{"compound": "cubic Sr4V3RuO12", "space_group": "#229", "method": "PBE+U", "length of lattice vector a [Å]": 7.835}